DFT-HSE06 gives the (11-20) surface of La2PTe (R3m) (4.2 Å film) (remark: doubtful: it includes the strain energy of another functional's geometry) a surface formation energy of 0.85 J m⁻².
DFT-HSE06 gives a Vac<sub>K</sub> (q = 0) center in GdKTe<sub>2</sub> (R-3m, No. 166) (28-atom host supercell) (remark: doubtful) a total spin magnetic moment of the cell of 48 μ_B.
GAM predicts that a Pd<sub>Au</sub> (q = 0) center in AuPd<sub>3</sub>Mg<sub>4</sub> (R-3m, No. 166) (supercell size: 32 atoms, reference: pure elements) (remark: doubtful: it includes the strain energy of another functional's geometry) has a formation energy E<sub>f</sub> of -0.66 eV.
DFT-HSE06 predicts that P substituting for Ge (site 3 of 10) in Ge10Si5C (Pm) (1 in 20) has a N(E) within ~0.4 eV of E<sub>F</sub> of 0.091 states/eV per atom.
DFT-PBEsol predicts that Cu<sub>2</sub>MgSiSTe<sub>3</sub> (Cm, No. 8) (remark: doubtful) has a static ε<sub>r</sub> of 12.2.
mBJ predicts that a N<sub>O</sub> center (site 7 of 8) in TiZrHf<sub>2</sub>O<sub>8</sub> (Pm, No. 6) (6.25% N doping) has a total spin magnetic moment of the cell of 1 μ_B and a highest spin moment of any atom of 0.565 μ_B.
DFT-HSE06 gives V<sub>7</sub>Ta<sub>6</sub> (R-3m, No. 166) a calculated band-gap energy of 0.00 eV.
DFT-r2SCAN gives a Vac<sub>Hf</sub> (q = 0) center in Hf<sub>2</sub>Be<sub>17</sub> (R-3m, No. 166) (38-atom host supercell) a mean outward relaxation of the nearest neighbours around the defect of -0.002 angstrom and a maximum host-atom displacement Δr<sub>max</sub> of 0.084 angstrom.
DFT-HSE06 predicts that a Vac<sub>N</sub> (q = 0) center (5-fold site) in TaZr<sub>3</sub>Hf<sub>3</sub>N<sub>8</sub> (R-3m, No. 166) (supercell size: 30 atoms, reference: pure elements) (remark: doubtful: it includes the strain energy of another functional's geometry) has a formation energy E<sub>f</sub> of 3.20 eV.
BLYP predicts that SnGaAg<sub>2</sub>Sr (Imm2, No. 44) (remark: doubtful: it includes the strain energy of another functional's geometry) has a formation energy from the elements of -0.30 eV per atom.
DFT-PBEsol gives a Cl<sub>Se</sub> center (3-fold site) in Ga<sub>5</sub>P<sub>3</sub>Se<sub>3</sub> (Pm, No. 6) (sublattice concentration 1/9) a substitution energy E<sub>sub</sub> of 0.77 eV.
PBE0 predicts that FrMnO6At (P312) (remark: not the ground state) has a calculated ε(lowest unoccupied) − ε(highest occupied) of 2.746 eV and a highest spin moment of any atom of 2.717 μ_B.